We ran hybrid DFT (HSE06) on ScLaAl$_{2}$Si$_{2}$ (P$\bar{3}$m1, No. 164) and found that its softest optical mode frequency at q = 0 (negative if unstable) is 111.7 cm^-1. We ran SevenNet-0+D3(BJ) (machine-learned potential) on SrAcGaO4 (I4mm) and found that its softest optical mode frequency at q = 0 (negative if unstable) is 93.24 cm^-1. We ran MACE-MPA-0 (machine-learned potential) on Li$_{2}$TiSe$_{3}$ (Imm2, No. 44) and found that its softest optical mode frequency at q = 0 (negative if unstable) is 59.47 cm^-1. When AuPbBi (F$\bar{4}$3m, No. 216) (using the AuSnBi cell parameters) is calculated with hybrid DFT (HSE06), the softest optical mode frequency at q = 0 (negative if unstable) is 74.60 cm^-1.